Calculated properties

We ran MS-B86bl on Hf2As (P4/nmm) and found that its computed band gap is 0.00 eV.
Experimentally, bulk Pd (Fm-3m) has a band gap of 0 eV (a metal, no gap). We ran HSE06 hybrid DFT on the (311) surface of Pd (Fm-3m) (10.5 Å film) and found that its computed band gap is 0.00 eV.